formula & case & theory & remark & initial-state gallium 1s core-electron binding energy minus its mean value in the film without defects [eV] & initial-state ΔBE(Ga 1s) vs. the same atom without the defect [eV] \\
\hline
glassy InGaZnO$_{4}$ & Ga atom (bonded to 5 O; 3.69 Å from the defect) at an O vacancy (charge 0; the missing O was bonded to 1 In, 2 Ga and 1 Zn; nearest metals In at 1.6 Å, Zn at 2.0 Å, Ga at 2.3 Å, Ga at 2.5 Å and Ga at 2.8 Å) & r2SCAN & not checked against measurements; a learned potential made the glass; with the core hole its sign may differ & 0.09 & 0.03 \\